Simulation summary

orthorhombic TiWMo₂Si₂Ge₆ in Imm2 / PBEsol / formation energy from the elements -0.29 eV/atom